HSE06 run on CsRbLa2O4 in P-6m2, (11-20) surface, 3.7 Å film finished: computed band-gap energy = 2.96 eV
HSE06 run on CdO2Rb2(001) in Pbcn, no. 60, 6.3-Å-thick slab finished: computed band-gap energy = 1.81 eV
HISS+SOC run on CaZrV2O8 in I-4m2 finished: computed band-gap energy = 4.79 eV
PBEsol+DMFT run on GeMnSc in Pnma, no. 62 (remark: not the ground state) finished: computed band-gap energy = 0.00 eV